Calculated properties

VFe5Pt6 [#65] by r²SCAN => V-projected spin moment magnitude from a calculation with spin-orbit coupling 1.70 μB, Fe-projected spin moment magnitude from a calculation with spin-orbit coupling 3.25 μB, Pt-projected spin moment magnitude from a calculation with spin-orbit coupling 0.32 μB, net spin moment with SOC 15.59 μB per formula unit
Na2MnSnCl6 [#146] by r²SCAN+U+rVV10 => Mn-projected spin moment magnitude from a calculation with spin-orbit coupling 4.48 μB